Calculations on tris(cyclopentadienyl)lanthanum adsorbed on a full inhibitor layer of butanethiol (bound by BuSH + OH* → C4H9S* + H2O; 3.3 per nm²), less one molecule per cell, on amorphous HfO2 with 6.7 OH per nm² (1.19 nm² cell) with HSE06-D3(BJ)//r2SCAN+rVV10 (remark: not checked against measurements; one patch of a glass that a learned potential made) yield a molecular adsorption energy (negative if bound) of -1.56 eV.
Calculations on the reaction RuCp2 → C10H9Ru* + H* (by C-H scission; RuCp2 = bis(cyclopentadienyl)ruthenium) on disordered RuO2 layer on Ru(0001), with 3.8 OH per nm² (a model of ruthenium's native oxide) (1.57 nm² cell) with r2SCAN+rVV10 (remark: not checked against measurements; one patch of a glass that a learned potential made) yield a reaction energy (from the separated reactants to the adsorbed products, with the surface annealed) of -0.82 eV.
With HSE06-D3(BJ)//r2SCAN+rVV10, we obtain for the reaction SiMe3(NMe2) → SiMe3* + NMe2* (SiMe3(NMe2) = (dimethylamino)trimethylsilane) on hydroxylated wurtzite ZnO(0001), with 5.6 bridging OH per nm² (1.08 nm² cell) (remark: r2SCAN+rVV10 missed its lab check on barriers; a lower path may exist; an unconfirmed saddle; the polar slab has an unscreened field; the saddle may be that of another motion) a transition-state energy (relative to the separated reactants) of -0.29 eV.
Calculations on tetrakis(dimethylamido)hafnium adsorbed on a full inhibitor layer of ethanol (bound by EtOH + OH* → C2H5O* + H2O; 5.7 per nm²), less one molecule per cell, on OH-terminated wz-CoO(0001), 5.7 bridge-bonded OH per nm², a model for cobalt's native oxide (lateral cell area 1.40 nm², under 10 Pa of gas) with transition-state theory on optB88-vdW//r2SCAN+rVV10 (remark: not checked against measurements; this method nearly closes the oxide's gap; with estimated vibrations) yield a log10 of the equilibrium fractional coverage by the intact molecule, ignoring reactions (250 °C) of -7.9.
With optB88-vdW//r2SCAN+rVV10, we obtain for the reaction MoCl5 → MoCl4* + Cl* on Ru(0001)-(2×2)-O (0.25 ML, hcp sites) (surface cell area 1.01 nm²) (remark: not checked against measurements) a reaction energy (from the separated reactants to the adsorbed products, with the surface annealed) of -3.94 eV.
With r2SCAN+rVV10, we obtain for the reaction SiH(NMe2)3 → Si(NMe2)3* + H* (SiH(NMe2)3 = tris(dimethylamino)silane) at a full inhibitor layer of aniline (bound by aniline → C6H6N* + ½ H2; 2.7 per nm²), less one molecule per cell, on clean tungsten (110) surface (surface cell area 1.48 nm²) a reacting Si-H distance at the transition state of 1.69 Å, a reacting Si-W distance at the transition state of 3.07 Å and a reacting H-W distance at the transition state of 1.88 Å.
Calculations on the reaction O-H* + MoCl5 → O-MoCl4* + HCl at a full inhibitor layer of acetic acid (bound by AcOH + OH* → C2H3O2* + H2O; 4.1 per nm²), less one molecule per cell, on a-MoO₃ surface (4.1 OH nm⁻²) representing the native oxide of molybdenum (lateral cell area 1.46 nm², under 10 Pa of gas) with transition-state theory on rev-vdW-DF2//r2SCAN+rVV10 (remark: not checked against measurements; from a constrained structure, not a true saddle; one patch of a glass that a learned potential made; the products lie above the transition state; the reference layer relaxed to a lower form; with estimated vibrations) yield a Arrhenius activation energy of the reaction from the adsorbed state (400 °C) of 0.46 eV and a log10 of the rate constant of the reaction from the adsorbed state in s⁻¹ (400 °C) of 9.8.
Calculations on the reaction [C4H9S]* + HfCl4 → Cl* + [C4H9S]HfCl3 at a full inhibitor layer of butanethiol (bound by BuSH + NH2* → C4H9S* + NH3; 3.4 per nm²) on Si(100)-(2×1) with one Si–NH₂ and one Si–H per dimer and all Si–NH₂ sites along the same edge of the row (lateral cell area 1.18 nm², under 10 Pa of gas) with transition-state theory on optB88-vdW//r2SCAN+rVV10 (remark: not checked against measurements; an unconfirmed saddle; the separated products may be too high; with estimated vibrations) yield a log10 of the net rate per site in s⁻¹, ignoring competing reactions (150 °C) of -4.5, a log10 of the net rate per site in s⁻¹, ignoring competing reactions (250 °C) of -3.5 and a log10 of the net rate per site in s⁻¹, ignoring competing reactions (350 °C) of -2.9.
With r2SCAN+rVV10, we obtain for TiI4 adsorbed on clean copper (111) surface (surface cell area 0.88 nm²) a shortest distance from the molecule's Ti to the surface's Cu of 2.45 Å, a shortest distance from the molecule's I to the surface's Cu of 2.67 Å, an elongation of the molecule's most stretched Ti-I bond on adsorption of 16 % and a net Bader charge of the adsorbed molecule of -0.41 e.
Calculations on the reaction MoF6 → MoF5* + F* on Ge(100)-(2×1) with H-Ge-Ge-H surface dimers (one H per dimer atom) (surface cell area 1.28 nm²) with r2SCAN+rVV10 (remark: this method missed its lab check on barriers; a structure isn't fully relaxed; its electronic state is in doubt) yield a transition-state energy (relative to the separated reactants) of 1.00 eV.
With transition-state theory on optB88-vdW//r2SCAN+rVV10, we obtain for the reaction [C4H10Si]H* + MoO2Cl2 → [C4H10Si]MoO2Cl* + HCl at a full inhibitor layer of butylsilane (bound by SiH3(nBu) → SiC4H11* + ½ H2; 5.6 per nm²) on bare TiN(100) (1.78 nm² cell, gas at 10 Pa) (remark: not checked against measurements; from a constrained structure, not a true saddle; the final products' energy is unknown; the reference layer relaxed to a lower form; the top may be a constrained point on the way into the layer; with estimated vibrations) a log10 of the net rate per site in s⁻¹, ignoring competing reactions (250 °C) of -28.0, a log10 of the net rate per site in s⁻¹, ignoring competing reactions (400 °C) of -21.8 and a log10 of the net rate per site in s⁻¹, ignoring competing reactions (550 °C) of -17.9.
Calculations on H2 adsorbed on amorphous Si3N4 with 4.3 NH2 and 4.3 NH per nm², carrying the product of Ru(PhEt)(Et-chd) → Ru(PhEt)* + Et-chd (surface cell area 1.16 nm²) with transition-state theory on optB88-vdW//r2SCAN+rVV10 (remark: not checked against measurements; includes a rearrangement of the surface; one patch of a glass that a learned potential made; the precursor's own reaction is doubtful; the reference surface relaxed to a lower form; the slab has a lower form) yield a log10 of the rate constant of molecular desorption in s⁻¹ (450 °C) of 13.0.